Simulation summary

NbTaV2O8 in Pm, +1.5% biaxial strain in the (001) plane, other dimensions held by revPBE -> net magnetic moment μ 0.33 μB/atom
tetragonal NaNbO$_3$ in P4/mbm, (100) in-plane biaxial strain of +1%, no out-of-plane cell relaxation by DFT-PBEsol -> average distance from each atom to its closest neighbor 2.096 Å, smallest first-neighbour distance of niobium 1.979 Å, distance from Nb to its farthest first-shell neighbor 1.996 Å
ilmenite CoMnO$_3$, +1.6% (0001) biaxial strain by RPBE (remark: not the ground state) -> theoretical energy gap 0.00 eV
CaAl$_2$HfO$_6$ in I-42m by DFT-PBEsol -> harmonic mean of the directional hole effective masses 0.999 m₀
Sc$_2$Ag$_5$Al in R-3m by DFT-r2SCAN -> mean density of states in a window of roughly ±0.2 eV centred on E$_F$ 0.567 states/eV per atom
3C-BaRuO$_3$, uniaxial ε_[111] = +2%, ε$_⊥$ = 0 by DFT-PBE -> spin polarisation near the Fermi level -2.57 %
MgGeN$_2$ in P-6m2 by DFT-PBE (remark: doubtful) -> mean density of states in a window of roughly ±0.2 eV centred on E$_F$ 0.085 states/eV per atom
Ta$_2$Si$_2$CGe$_3$ in Cmm2 by DFT (LDA) -> mean atomic volume 15.7 Å^3/atom